At the GGA-PBEsol level, a HfZrTi₄N₆(100) slab in C2/m, monoclinic (4.6 Å thick layer) shows a surface energy σ of 3.2 J/m2. According to WC, a MgGeO₃(100) slab in C2/m, monoclinic (21.3 Å thick layer) (remark: doubtful: it includes the strain energy of another functional's geometry) has a surface energy σ of 1.1 J/m2. As measured, BaF2 (fluorite, Fm-3m) has a surface energy of 0.28 J/m² (controlled cleavage). At the PET-MAD-S 1.6 (machine-learned potential) level, an orthorhombic BaF₂(010) slab (8.2 Å thick layer) shows a surface energy σ of 0.6 J/m2. Experiment gives Ag (Fm-3m) a mean surface energy of 1.14 J/m². According to PET-OMAD-S (machine-learned potential), the (110) surface of Ag in Fm-3m (13.2 Å film) has a surface energy σ of 1.2 J/m2. According to GGA-PBEsol, a Ga₂AlP₃(11-20) slab in P3m1, trigonal (5.8 Å thick layer) has a surface energy σ of 1.0 J/m2. According to DFT-LDA, the (110) surface of B2 IrAl in Pm-3m (6.3 Å film) has a surface energy σ of 2.3 J/m2. According to r²SCAN, an ordered In₀.₈Ga₀.₂P(11-20) slab in R3m, rhombohedral (4.2 Å thick layer) (remark: doubtful: it includes the strain energy of another functional's geometry) has a surface energy σ of 0.6 J/m2. As measured, Cu (Fm-3m) has a mean surface energy of 1.72 J/m² (polycrystal). According to SevenNet-0 (machine-learned potential), the (111) surface of Cu in Fm-3m (12.6 Å film) has a surface energy σ of 1.3 J/m2. At the GGA-PBE level, a Sc₂InGaO₆(10-10) slab in P-3m1, trigonal (11.7 Å thick layer) (remark: doubtful: it includes the strain energy of another functional's geometry) shows a surface energy σ of 0.8 J/m2. According to GGA-PBE, a MnSe(10-10) slab in P6₃/mmc, hexagonal (6.5 Å thick layer) (remark: not the ground state; doubtful: it includes the strain energy of another functional's geometry) has a surface energy σ of 0.4 J/m2. At the GGA-PBEsol level, an ordered TiSi₀.₅Ge₀.₅(100) slab in Pmn2₁, orthorhombic (7.3 Å thick layer) shows a surface energy σ of 1.9 J/m2. At the GGA-PBE level, a RuZnB₄(110) slab in Pmm2, orthorhombic (4.9 Å thick layer) shows a surface energy σ of 0.7 J/m2. At the GGA-PBE level, the (0001) surface of trigonal Te in P3221 (15.9 Å film) shows a surface energy σ of 0.4 J/m2. According to PET-OMAD-S (machine-learned potential), a Zr₃C₂(0001) slab in R-3c, rhombohedral (8.0 Å thick layer) has a surface energy σ of 0.7 J/m2. According to GGA-PBEsol, a ZrGe(10-10) slab in P6₃/mmc, hexagonal (13.2 Å thick layer) (remark: doubtful: it includes the strain energy of another functional's geometry) has a surface energy σ of 1.3 J/m2. At the r²SCAN level, the (110) surface of half-Heusler YNiBi in F-43m (11.3 Å film) shows a surface energy σ of 1.2 J/m2. According to GGA-PBE, a Si₂CGe(11-20) slab in R3m, rhombohedral (5.3 Å thick layer) (remark: doubtful: it includes the strain energy of another functional's geometry) has a surface energy σ of 1.2 J/m2. According to SevenNet-l3i5 (machine-learned potential), a perovskite CaMnO₃(100) slab in Pnma, orthorhombic (5.3 Å thick layer) (remark: not the ground state) has a surface energy σ of 0.9 J/m2. At the r²SCAN level, an AlNbN₂(11-20) slab in R-3m, rhombohedral (8.7 Å thick layer) shows a surface energy σ of 2.7 J/m2. At the GGA-PBE level, a CuAl₃(010) slab in R-3m, rhombohedral (8.4 Å thick layer) (remark: doubtful: it includes the strain energy of another functional's geometry) shows a surface energy σ of 1.0 J/m2. At the r²SCAN level, the (11-20) surface of MoP in P-6m2 (9.7 Å film) (remark: doubtful: it includes the strain energy of another functional's geometry) shows a surface energy σ of 2.6 J/m2. At the PET-OMAD-S (machine-learned potential) level, the (110) surface of rock-salt MgS in Fm-3m (7.3 Å film) shows a surface energy σ of 0.9 J/m2. Experiment gives SiO2 (phase not stated) a mean surface energy of 0.307 J/m² (silica). According to GGA-PBE, an α-cristobalite SiO₂(001) slab (5.2 Å thick layer) (remark: doubtful: it includes the strain energy of another functional's geometry) has a surface energy σ of 2.1 J/m2. According to GGA-PBEsol, a PdSeS(010) slab in Pca2₁, orthorhombic (11.7 Å thick layer) has a surface energy σ of 0.6 J/m2.